formula	symmetry	theory	result
BeV2O6	P2	HSE06	formation energy per atom -2.5 eV/atom
AlPS4	I-4	r²SCAN	net magnetic moment μ 0.0 μB per atom
Mg3Mn2N4	P42/n	r²SCAN	computed energy gap 0.9 eV
MgPt3O4	No. 65	r²SCAN	formation energy per atom -1.0 eV/atom
InTaN	Pmm2	r²SCAN	formation energy per atom -0.9 eV/atom
MgTi4Mn2	No. 166	r²SCAN	formation energy per atom 0.0 eV/atom
ZrNbO4	No. 2	r²SCAN	bulk modulus B 228 GPa
CsZr3F13(0001) surface	No. 164	r²SCAN	IP 8.6 eV
SrRu2Si	No. 51	r²SCAN	crystal density 6.51 g/cc; energy relative to the most stable decomposition products 366 meV per atom; crystal binding energy relative to isolated atoms 4.89 eV/atom; density of states at the Fermi level 0.76 per eV per atom
NiSnSb2S6	No. 14	r2SCAN+rVV10	average volume per atom 22 Å³ per atom
Mn2Ga6P	No. 35	r²SCAN	formation energy per atom -0.2 eV/atom
C15H7N5Se	No. 4	r2SCAN+D4	formation energy per atom 0.2 eV/atom